Calculated properties

DFT (r2SCAN) run on ordered Mg0.5Cd0.5S(100) surface (P-4m2), top layer CdS, then MgS, from the bulk band edges finished: E_vac − E_VBM = 6.71 eV
r2SCAN with HSE06 band edges run on kyanite-type Al2GeO5 (P-1), aluminum-on-germanium antisite, Wyckoff 2i, at 0.31 0.29 0.67 in direct coordinates (remark: further charges may be stable) finished: number of unpaired electrons per defect of charge 0 = 1, number of unpaired electrons per defect of charge -1 = 0.00
DFT (r2SCAN) run on HfRh intermetallic (Pm-3m), (111) surface plane, top layer a half layer of Hf, then Rh finished: outward displacement of the outermost Hf atoms relative to the slab centre = -0.22 Å
r2SCAN with HSE06 band edges run on B-type dysprosia, fluorine substitutional on oxygen, Wyckoff 4i, at 0.03 0 0.66 in direct coordinates (remark: further charges may be stable; 4f levels left out) finished: (+/−) CTL above the VBM = 5.29 eV, (+/−) CTL below the CBM = 0.27 eV
DFT (r2SCAN) run on wurtzite AlN (P63mc), Sn on Al's site finished: (+/−) CTL above the VBM = 3.93 eV
r2SCAN with HSE06 band edges run on Na3Cd2AsO6 (C2/m), vacant sodium site, 4g site at (0, 0.34, 0) (remark: further charges may be stable) finished: (0/−) CTL above the VBM = 0.85 eV, (0/−) CTL below the CBM = 2.11 eV
DFT (r2SCAN) run on Sr3NiRhO6 (R-3c) finished: shortest Rh–O bond length = 2.00 Å, shortest Ni–O bond length = 2.15 Å, shortest Sr–O bond length = 2.48 Å
DFT (r2SCAN) run on monoclinic HfO2 (P21/c), Si on Hf's site next to interstitial O finished: metastable (0/−) CTL above the VBM = 2.03 eV, metastable (−/2−) CTL above the VBM = 1.16 eV, metastable (2−/3−) CTL above the VBM = 4.65 eV
DFT (r2SCAN) run on calcium tantalum oxide Ca4Ta2O9 (P21/c), (10-2) surface plane, top layer Ca2O, then O and, on the other side, top layer CaO, then 2 O finished: averaged surface energy E_surf = 1.21 J m-2, occupied surface-state energy relative to the VBM = 0.32 eV, average isotropic surface stress (positive = tensile) = -0.6 N/m
r2SCAN+rVV10 with HSE06 band edges run on molybdenum disulphide (MoS2) (P63/mmc), vacant molybdenum site, under the most favorable growth conditions for the defect (remark: The perfect crystal gains by a distortion that a defect or a carrier set off in another calculation, so it is probably unstable at 0 K, and these numbers are for the undistorted form) finished: formation energy with the Fermi level at midgap = 4.40 eV
hybrid DFT (HSE06) run on cubic Y2O3 (Ia-3), Hf on Y's site next to Hf on Y's site (remark: shallow levels aren't counted) finished: most positive stable charge state = 2 e, most negative stable charge state = -1 e
DFT (r2SCAN) run on lanthanum chromium sulfide LaCrS3 (Pnma), (100) surface plane, top layer S, then La finished: surface energy per unit area = 0.84 J m-2
r2SCAN+rVV10 with HSE06 band edges run on Tb2SiCl2 (P-3m1), oxygen substitutional on chlorine (remark: 4f levels left out) finished: (0/−) CTL above the VBM = 0.03 eV, (0/−) CTL below the CBM = 0.16 eV
hybrid DFT (HSE06) run on strontium bismuth scandium oxide Sr2BiScO6 (P21/c), lithium substitutional on strontium finished: (2+/+) CTL above the VBM = 0.73 eV, (2+/+) CTL below the CBM = 2.98 eV, (+/−) CTL above the VBM = 1.00 eV, (+/−) CTL below the CBM = 2.71 eV
r2SCAN+rVV10 run on CuGaTeSe(010) surface (Cc), top layer Cu, then GaTeSe, from the bulk band edges finished: electron affinity (EA) = 4.25 eV
DFT (r2SCAN) run on LaNiGa2 intermetallic (Cmmm), (131) surface plane, top layer Ni, then Ga finished: surface energy per unit area = 1.13 J m-2
r2SCAN with HSE06 band edges run on IrSbS (Pbca), bromine substitutional on sulfur, under the most favorable growth conditions for the defect (remark: further charges may be stable) finished: formation energy with the Fermi level at midgap = 1.59 eV
r2SCAN with HSE06 band edges run on silver copper indium sulfide AgCuIn2S4 (I-42m), silver-on-copper antisite, under the most favorable growth conditions for the defect finished: formation energy in the 0 charge state with the Fermi level at the valence band maximum = 0.18 eV
hybrid DFT (HSE06) run on zincblende Si0.5Ge0.5, interstitial hydrogen paired with a phosphorus substitutional on germanium, ordered alloy structure finished: total magnetic moment in charge state 0 = 0 μB
DFT (r2SCAN) run on Zr8C2N(100) surface (C2/m), top layer Zr, then Zr3C finished: azimuthally averaged tensile surface stress = 1.6 N/m
DFT (r2SCAN) run on lanthanum zirconium oxide La4Zr3O12 (P-1), (031) surface plane, top layer La4Zr3O12, then La4Zr3O12, from the bulk band edges finished: electron affinity (EA) = 0.93 eV
DFT (r2SCAN) run on copper monoselenide (CuSe) (Cmcm), (001) surface plane, top layer Se, then Cu finished: surface energy per unit area = 0.30 J m-2
r2SCAN+U run on MoO(SO4) (P-1), (100) surface, ending in S over O finished: μ_loc (topmost Mo atoms) = 0.49 μB
hybrid DFT (HSE06) run on clinopyroxene SrCoGe2O6(110) surface, top layer O, then CoO, from the bulk band edges finished: electron affinity (EA) = 3.46 eV